First-principles data

- monoclinic AlPO₄ (aluminum orthophosphate) in P2₁, No. 4, +2.4% equibiaxial strain in (001), other strain components zero: HSE calculated band gap 7.2 eV [measured: unstrained AlPO4 (phase not stated): optical gap 8.1 eV]
- monoclinic HgI₃PZn₂ in Pm, No. 6, keeping the Zn₂HgAsI₃ lattice: r2SCAN0 calculated band gap 3.4 eV
- tetragonal ordered In₀.₅Sc₀.₅N in I4̄2d, No. 122, keeping the InGaN₂ lattice: GW (G0W0 from r2SCAN) calculated band gap 3.2 eV
- orthorhombic CdMg₂O₃ in Pmmm, No. 47, keeping the Mg₂ZnO₃ lattice: TASK calculated band gap 3.1 eV
- tetragonal Hf₄InRh in P4/mmm, No. 123, +2.4% equibiaxial strain in (001), other strain components zero: HSE calculated band gap 0.0 eV
- rhombohedral MgN₂Zr in R3̄m, No. 166, -3% equibiaxial strain in (0001), other strain components zero: GGA-PBEsol calculated band gap 0.7 eV
- trigonal Li₃Lu₂ScTe₆ in P3̄1m, No. 162: DFT-LDA calculated band gap 0.5 eV
- orthorhombic AgMo₅NbPt in Pmm2, No. 25: optB88-vdW calculated band gap 0.0 eV
- orthorhombic ordered Mg₀.₄Cd₀.₆S in Imm2, No. 44: r2SCAN+D3(BJ)-ATM calculated band gap 2.2 eV
- triclinic AgInS₅Zn₃ in P1, No. 1, at p = 4 GPa: HSE calculated band gap 2.6 eV
- tetragonal GaIr₂LaTi in I4̄m2, No. 119: HSE calculated band gap 0.0 eV
- orthorhombic CdHg₂S₆Zn₃ in Pmm2, No. 25, keeping the CdHg₂Zn₃Se₆ lattice: HSE calculated band gap 1.4 eV
- In2Se in R-3m, on the lattice of In2S: r²SCAN calculated band gap 0.0 eV
- tetragonal ordered In₀.₅Ga₀.₅BN₂ in I4̄2m, No. 121: TASK calculated band gap 2.8 eV
- trigonal CdSe₂Te₄Zn₅ in P3m1, No. 156: MVS calculated band gap 2.0 eV
- hexagonal GePdTi in P6̄2m, No. 189: HSE calculated band gap 0.0 eV
- trigonal S₅TeZr₃ in P3m1, No. 156: MN12-SX calculated band gap 0.0 eV
- CdGaPSe in R3m: WC calculated band gap 0.5 eV
- tetragonal AlBi₂Ga₂P in I4̄m2, No. 119: HSE calculated band gap 0.0 eV
- tetragonal Ni₃RuY₄ in P4/mmm, No. 123: r2SCAN-L calculated band gap 0.0 eV
- Nb3Rh in Pm-3n, +1.5% biaxial strain in the (001) plane: HSE12+SOC calculated band gap 0.0 eV [measured: unstrained Nb3Rh (A15, Pm-3n): band gap 0 eV (a metal, no gap)]
- monoclinic AuCoK₂O₄ in Pm, No. 6: HLE17 calculated band gap 1.8 eV
- tetragonal CaLuRh₂ in P4/mmm, No. 123: HSE calculated band gap 0.0 eV
- trigonal S₃Se₃Sn₂Zr in P3m1, No. 156, at p = 2 GPa: r2SCAN+D3(BJ) calculated band gap 0.8 eV
- trigonal ordered Mg₀.₇₅Hg₀.₂₅Se₀.₅Te₀.₅ in P3m1, No. 156: PBEsol+SOC calculated band gap 0.3 eV
- orthorhombic CaCuIn₂ in Cmcm, No. 63, at p = 2 GPa: HISS calculated band gap 0.0 eV
- YPdAl5 in P4/mmm: GGA-PBEsol calculated band gap 0.0 eV
- orthorhombic ordered In₀.₅Al₀.₅P₀.₅Sb₀.₅ in Pmm2, No. 25, at p = 6 GPa: GGA-PBEsol calculated band gap 0.3 eV
- orthorhombic AuPtRuV in Pmmm, No. 47, (100) in-plane biaxial strain of +3%: rev-vdW-DF2 calculated band gap 0.0 eV
- orthorhombic Al₂GaLuN₄ in Pmm2, No. 25: HSE calculated band gap 3.4 eV
- Fe3CoMn2 in P4/mmm: PBEsol+DMFT calculated band gap 0.0 eV
- TlCu3O2 in P2: HSE12 calculated band gap 1.0 eV